First-principles data

| crystal | method | remark | log₁₀ of the upper limit on doping in cm⁻³ |
|---|---|---|---|
| WSe2 with 10^18 tantalum dopant atoms per cubic centimetre, synthesized at 1100 °C with the anion share set to 0.1 | VASP (PBEsol with hybrid band edges) | in holes, at the solubility limit | 20.84 |